crystal; method; reactant Sb-I distance to the leaving group [Å]; total WMBO to the leaving ligand; relaxed force constant of the cleaved bond, before cleavage [N/m]; Bader fragment charge of the leaving ligand before dissociation [e]; electronic dissociation energy to frozen fragments [kJ mol⁻¹]
the gas-phase reaction SbI2 → SbI + I; PBE0-D3(BJ); 2.699; 1.07; 152; -0.34; 239
gas-phase reaction SbH2I → SbH2 + I; PBE0-D3(BJ); 2.724; 0.96; 150; -0.37; 246